Calculated properties

Compound	Symmetry	Method	Shear modulus [GPa]	Young's modulus [GPa]
Zn₂CaSrAs₃	C2/m	r²SCAN	39	95